defective α-AlF<sub>3</sub>(01-12) surface with one AlF<sub>3</sub> added as an ad-unit, reaction Al(CO)* + CO(g) → Al(CO)2* at the added Al atom (originally bonded to 5 F), periodic surface cell, 1.92 nm² in area by HSE06-D3(BJ)//r²SCAN+rVV10 (remark: not checked against measurements; a state may be metastable) → reaction energy of the ligand's uptake -0.04 eV
fluorinated α-Al2O3(0001), with 10.2 F per nm², reaction Al* + F* + H2(g) → AlH* + HF(g) at a top Al atom (originally bonded to 3 F and 3 O), in a rebuilt form of the surface, 1.37 nm² cell by ωB97M-V//r²SCAN+rVV10 (remark: not checked against measurements; a state may be metastable; the starting site has a lower form; the surface has many rebuilt forms, and lower ones may exist) → reaction energy of the ligand's uptake 1.75 eV
fluorinated m-HfO<sub>2</sub>(-111) with 18.3 F/nm², reaction Hf(dmae)* + F* + Hdmae(g) → Hf(dmae)2* + HF(g) (dmae = 2-dimethylaminoethoxide) at a top Hf atom (originally bonded to already come out onto the surface, 6.3 Å from its site, and has 6 F), for a reconstructed variant of the surface, lateral cell area 1.31 nm² by r²SCAN+rVV10 (remark: not checked against measurements; includes a rearrangement of the surface; the last uptake includes an O atom's return to its site; the surface has many rebuilt forms, and lower ones may exist; the surface is metastable, as it has a lower form) → reaction energy of the ligand's uptake -0.86 eV
fluorinated m-HfO<sub>2</sub>(-111) with 18.3 F/nm², reaction HfBr2* + F* + HBr(g) → HfBr3* + HF(g) at a top Hf atom (originally bonded to already come out onto the surface, 6.3 Å from its site, and has 6 F), for a reconstructed variant of the surface, lateral cell area 1.31 nm² by rev-vdW-DF2//r²SCAN+rVV10 (remark: not checked against measurements; the surface has many rebuilt forms, and lower ones may exist; the surface is metastable, as it has a lower form) → reaction energy of the ligand's uptake 0.29 eV